First-principles data

crystal; space group; case; theory; electron affinity [eV]
(110) MgCuP surface; No. 216; thickness t = 4.1 Å; optB88-vdW; 2.98
(010) SiGe surface; No. 8; 5.9 Å slab, dangling bonds saturated with H; WC; 3.15
(11-20) InMnVF6 surface; No. 149; thickness t = 5.5 Å; HISS; 2.24
(110) MgZn2O3 surface; No. 20; thickness t = 12.9 Å; GGA-PBEsol; 4.78
(100) Ba2HfS2Se2 surface; No. 139; thickness t = 4.9 Å; HSE; 2.64
(11-20) BaVF6 surface; No. 166; thickness t = 3.7 Å; GGA-PBEsol; 5.21
(100) CuIn2AsSe2 surface; No. 119; thickness t = 8.4 Å; DFT-LDA; 4.73
(010) Sc2InN3 surface; No. 59; thickness t = 9.1 Å; GGA-PBEsol; 2.96
(101) indium monotelluride surface; No. 140; thickness t = 5.4 Å; GGA-PBEsol; 4.13
(100) CuIn2PSe2 surface; No. 119; thickness t = 4.1 Å; HSE12; 3.88
(101) americium oxychloride surface; No. 129; thickness t = 13.6 Å; PBEsol+U; 4.07
ZnGaNO; Pmc21; (010) surface, 11.2 Å film; HSE12s; 3.97